Calculated properties

Ga5As4Sb [I-4m2], (100) surface, 6.1 Å film; SevenNet-0 (machine-learned potential); surface energy: 0.49 J/m2
η-Ti3N2 [R-3m], (11-20) surface, 6.0 Å film; DFT (LDA) (remark: doubtful: it includes the strain energy of another functional's geometry); surface energy: 3.08 J/m2
Fe2PtPdNi2 [P4/mmm], (110) surface, 5.6 Å film; DFT (r2SCAN); surface energy: 2.06 J/m2
MgPdAuZn (110) [F-43m, cubic], 6.6 Å film; DFT (LDA) (remark: doubtful: it includes the strain energy of another functional's geometry); surface energy: 1.24 J/m2
Sc3Zn4Al2 (010) [C2/m, monoclinic], 8.6 Å film; DFT (r2SCAN); surface energy: 1.60 J/m2
beryllium diphosphide (001) [P21/c, monoclinic], 6.9 Å film; rSCAN (remark: doubtful: it includes the strain energy of another functional's geometry); surface energy: 1.15 J/m2
Mn2Fe3 [C2/m], (100) surface, 17.2 Å film; PET-OMat-S (machine-learned potential); surface energy: 2.67 J/m2
TiNiP (001) [Pnma, orthorhombic], 3.4 Å film; DFT (r2SCAN); surface energy: 2.27 J/m2
CoAl6Ge2 (10-10) [P-62m, hexagonal], 5.7 Å film; DFT-PBEsol; surface energy: 0.93 J/m2
InGa3N2As2 (11-20) [P3m1, trigonal], 3.6 Å film; TM (remark: doubtful: it includes the strain energy of another functional's geometry); surface energy: 0.13 J/m2
Zr3MnAl3Si2 (10-10) [P-62m, hexagonal], 17.0 Å film; DFT-PBEsol; surface energy: 1.81 J/m2
Mg4PdAu2 (0001) [R-3m, rhombohedral], 7.3 Å film; PET-OMAD-S (machine-learned potential); surface energy: 0.80 J/m2
Ti2PtCuAl2 [P-6m2], (11-20) surface, 8.7 Å film; PET-OMAD-S (machine-learned potential); surface energy: 1.85 J/m2
BaMg2Ag4Zn (11-20) [R-3m, rhombohedral], 9.2 Å film; DFT (r2SCAN); surface energy: 0.70 J/m2
K2Cd3SnP4 (010) [Cm, monoclinic], 8.6 Å film; optB88-vdW (remark: doubtful: it includes the strain energy of another functional's geometry); surface energy: 0.57 J/m2
Hg2Zn3S2Te3 (010) [Imm2, orthorhombic], 8.5 Å film; DFT (r2SCAN); surface energy: 0.22 J/m2
silver thioaluminate (100) [Pna21, orthorhombic], 9.9 Å film; r2SCAN+D4; surface energy: 0.65 J/m2
NbAuAl (11-20) [P63/mmc, hexagonal], 8.8 Å film; DFT (r2SCAN); surface energy: 1.71 J/m2
YInSnBr6 (11-20) [P312, trigonal], 11.1 Å film; DFT (r2SCAN); surface energy: 0.18 J/m2
CaPtP (11-20) [P-6m2, hexagonal], 16.1 Å film; HISS (remark: doubtful: it includes the strain energy of another functional's geometry); surface energy: 1.21 J/m2
NiGe4 (101) [P4/nbm, tetragonal], 5.7 Å film; N12 (remark: doubtful: it includes the strain energy of another functional's geometry); surface energy: 0.73 J/m2
NbPd (110) [P4/mmm, tetragonal], 11.8 Å film; hybrid DFT (HSE06) (remark: doubtful: it includes the strain energy of another functional's geometry); surface energy: 2.27 J/m2
Hf2NbAl [Cmcm], (010) surface, 4.9 Å film; DFT-PBEsol; surface energy: 2.18 J/m2
Ba2Cu6P3 (10-10) [P-62m, hexagonal], 6.7 Å film; r2SCAN+SOC (remark: doubtful: it includes the strain energy of another functional's geometry); surface energy: 0.64 J/m2